Simulation summary

With r²SCAN, we obtain for MgNiPd4Ga2 in P4/mmm an imaginary dielectric function ε_2 (interband only) at 3 eV of 9.8 and an imaginary dielectric function ε_2 (interband only) at 5 eV of 6.7.
Calculations on ordered Y3SiTe0.5Se1.5 in C2/m, no. 12 with r2SCAN+rVV10 yield a L* value of 63, a CIELAB a* of 2, a colour coordinate b* of 0.00 and a CIELAB chroma of 2.
Calculations on HfIrAl in Cmcm, no. 63 with r²SCAN yield a L* value of 72, a CIELAB a* of 1, a colour coordinate b* of 4 and a CIELAB chroma of 4.
With r²SCAN, we obtain for TbCuAl in P-62m a first-neighbor distance r(Cu–Al) of 2.58 angstrom and a first-neighbor distance r(Tb–Cu) of 2.91 angstrom.
With r²SCAN, we obtain for CsGaGeO4 in P63 a calculated smallest valence-to-conduction band separation at the same k-point of 4.06 eV.
With r2SCAN+rVV10, we obtain for La8PtSe4S3 in R-3m, no. 166 a first-neighbor distance r(La–S) of 2.94 angstrom, a first-neighbor distance r(La–Pt) of 2.95 angstrom and a first-neighbor distance r(La–Se) of 3.06 angstrom.
With r²SCAN, we obtain for Li2AgAl in F-43m, no. 216 a L* value of 96, a CIELAB a* of -6, a colour coordinate b* of 19 and a CIELAB chroma of 20.
With r2SCAN shifted to the HSE06 gap, we obtain for CaC2O2N2 in R3c an index of refraction at 589 nm for light polarized perpendicular to the c-axis of 1.98 and a RI at 589 nm (along c) of 1.60.